DFT results

r²SCAN predicts that Zr3NiO (Cmcm, orthorhombic) has a mean atomic volume of 16.0 A^3/atom.

HSE predicts that a (0001) slab of Ca3WN3 (P6_3/m, hexagonal) (d_slab = 12.5 Å) has a theoretical VBM–CBM gap of 0.00 eV.

PET-MAD-S 1.6 (machine-learned potential) predicts that AgRhAl4Cu4 (P4/m, tetragonal) has an elastic stiffness c44 of 110.3 GPa, a Γ-point frequency of the computational cell's topmost phonon branch of 340.5 cm^-1, a ν (Hill average) of 0.304, a speed of sound (longitudinal, polycrystalline) of 5.403 km/s, a polycrystalline transverse sound velocity of 2.869 km/s and a Debye temperature Θ_D from the average sound velocity of 404.2 K.

optB88-vdW predicts that a (110) surface slab of PtAl (around 9 angstroms thick, outermost aluminum swapped out for gallium) has a DOS near E_F (about ±0.2 eV) of 0.442 states/eV per atom.

PET-OMAD-S (machine-learned potential) gives Hf2ZrTi5N8 (R3m) a formation energy per atom of -1.93 eV/atom.

r2SCANh gives CsRbBr2F12 (R-3m, rhombohedral) (remark: doubtful: it includes the strain energy of another functional's geometry) an E_mix (ref. CsBrF6 and RbBrF6, both R-3m) of 1.542 meV/atom.

PBEsol+SOC gives the (110) surface of CeAl (Cmcm) (8.6 Å film) a surface formation energy of 1.27 J m⁻².

r2SCAN+D3(BJ) gives a 2D sheet of AsP5 (Cm, monoclinic) (3L) a direction-averaged hole mass m_h (harmonic mean) of 0.326 m_e.

SOGGA gives a Ti dopant on an Ir site (TiIr) in D019 MoIr3 (on 1 of 18 sublattice sites) (remark: doubtful: it includes the strain energy of another functional's geometry) a substitution energy of -0.62 eV.

r2SCAN+rVV10 gives SrNiTeO6 (P312, trigonal) an average electron effective mass of 2.25 m_e.

r2SCAN+SOC gives a neutral vacancy on the Tl sublattice (VTl) in Tl2WCl4Br2 (C2/m, monoclinic) (supercell of 36 atoms) a DOS near E_F (about ±0.4 eV) of 0.688 states/eV per atom.

GGA-PBEsol gives a (11-20) slab of NaNdSe2 (R-3m, rhombohedral) (d_slab = 8.4 Å) a surface formation energy of 0.70 J m⁻².

BEEF-vdW predicts that In4GaPSb4 (Cm, monoclinic) has a theoretical VBM–CBM gap of 0.00 eV.

LDA predicts that a (1 0 0) slab of MoNi2Si2 (P4/mbm, tetragonal) (d_slab = 13.4 Å) has a DOS near E_F (about ±0.2 eV) of 0.494 states/eV per atom.

HSE03 gives Mg2HgZn2Se5 (R3m, rhombohedral) an average electron effective mass of 0.13 m_e.

HSE predicts that a Hf dopant on a Zr site (HfZr) in ZrTiN (Pmmn, orthorhombic) (x_Hf = 25%) has a DOS near E_F (about ±0.4 eV) of 0.498 states/eV per atom.